Computed values

Task: estimate the PET-OMat-S (machine-learned potential) result for SiGe9 in Imm2, No. 44.
Answer: enthalpy of formation 0.01 eV atom⁻¹

Task: estimate the hybrid DFT (HSE06) result for a 2D sheet of BiSbCl6.
Answer: computed smallest valence-to-conduction band gap at the same k-point 3.764 eV

Task: estimate the DFT-PBE result for HfWTe8 in P422, No. 89.
Answer: a-axis lattice constant 6.606 angstrom, lattice constant c 7.012 angstrom, mass density 7.506 g/cm3, average nearest-neighbour interatomic distance 2.870 angstrom, shortest W–neighbor distance in the first coordination shell 2.860 angstrom and maximum distance from W to its first-shell neighbors 2.860 angstrom

Q: What does DFT-PBE give for Hg2STe in P3m1, No. 156?
A: The wavenumber of the lowest-lying optical phonon at the Brillouin zone centre (negative if imaginary) is 15.05 cm-1.

Q: What does PET-OMat-S (machine-learned potential) give for a sheet of Bi2InSbTe6 (+1% biaxial strain in its plane)?
A: The strain energy per atom is 1.295 meV per atom and the mean in-plane 2D stress (positive = tensile) is 0.616 N/m.

Q: What does DFT-PBEsol give for LiMgPtSn in F-43m, No. 216 (remark: without LO-TO splitting)?
A: The highest phonon wavenumber at q = 0 (without LO–TO splitting) is 346 cm-1.

Experimentally, unstrained WC (P-6m2) has a bulk modulus of 421 GPa.
Q: What does MACE-MPA-0 (machine-learned potential) give for hexagonal WC in P-6m2 (on the lattice of WN)?
A: The K0 is 593 GPa.

Task: estimate the PET-OMat-S (machine-learned potential) result for Pt3NiGeSi3 in Pm, No. 6 (ε_[001] = +2%, uniaxial).
Answer: V/N 15.0 Å^3/atom